DFT results

At the HSE06 level, In2Bi3SbTe2 (space group P1) (remark: doubtful: it includes the strain energy of another functional's geometry) shows an energy of mixing from InSb2Te and InBi2Te in the P-1 structure of -0.176 meV/atom.

At the HSE06 level, In2BiSb3Te2 (space group P1) (remark: doubtful: it includes the strain energy of another functional's geometry) shows an energy of mixing from InSb2Te and InBi2Te in the P-1 structure of -3.426 meV/atom.